First-principles data

Compound & Case & Theory & Remark & BE(Cu 2p3/2) relative to the Fermi edge with single-line experimental calibration [eV] & Cu 2p3/2 core-level shift with respect to the substrate line [eV] \\
\hline
clean Cu(111) surface & surface Cu atom (bonded to 9 Cu, and to N of the adsorbate; 0.3 Å above the adsorbate-free surface's top heavy atom; one of 2 alike) beside intact adsorbed Zr(NEtMe)4, adsorbed at a surface density of 0.67 × 10¹⁴ per cm² & RPBE ΔSCF on r²SCAN+rVV10 geometries & its lab check passed, but had no case like this & 932.56 & -0.25 \\